DFT results

* H-covered Si(001)-2×1 with unrebonded SB steps, reaction Ge2H6(g) + H* → GeH3* + GeH4(g) (exchange with a surface group; the molecule's Ge atom gives one of its own H atoms to the leaving group, and takes the surface's) at a surface Si atom at a step's edge, 4.73 nm² cell: ωB97M-V//r2SCAN+rVV10 with a CCSD(T) cluster correction (remark: not checked against measurements) activation barrier (from the adsorbed state) 1.71 eV, transition-state energy (relative to the separated reactants) 1.28 eV, reverse barrier (from the adsorbed products) 1.61 eV, overall barrier (largest rise from any state to a later one, desorption included) 1.71 eV
* non-crystalline SiO2 with 4.1 surface OH groups per square nanometer, reaction O-H* + Mo(C6H6)2 → O-Mo(C6H6)(C6H6·H)* at a full inhibitor layer of acetic acid (bound by AcOH + OH* → C2H3O2* + H2O; 3.4 per nm²), less one molecule per cell,, 1.45 nm² cell: HSE06-D3(BJ)//r2SCAN+rVV10 (remark: not checked against measurements; an unconfirmed saddle; one patch of a glass that a learned potential made; the slab has a lower form) activation barrier (from the adsorbed state) 1.86 eV